Computed values

Task: estimate the DFT-HSE06 result for Sr₂ZrPbO₆ (strontium zirconium lead oxide) (P4/mmm).
Answer: computed minimum direct band gap 2.364 eV